Simulation summary

With GGA-PBE, we obtain for the zinc-blende Si₀.₅Ge₀.₅(110) surface (5.9 Å film, hydrogen-capped) (remark: doubtful: it includes the strain energy of another functional's geometry) a surface energy relative to the bulk and H2 molecules of 0.235 J/m². With GGA-PBE, we obtain for a (110) slab of SnSi₂ (tin silicide) (space group Imma, no. 74) (7.7 Å film, hydrogen-capped) a surface energy relative to the bulk and H2 molecules of 0.145 J/m². Calculations on the Si-XII(101̄0) surface (3.4 Å film, hydrogen-capped) with r²SCAN (remark: doubtful: it includes the strain energy of another functional's geometry) yield a surface energy relative to the bulk and H2 molecules of -0.012 J/m². Calculations on the α-Sn(311) surface (12.0 Å film, hydrogen-capped) with GGA-PBE yield a surface energy relative to the bulk and H2 molecules of 0.587 J/m².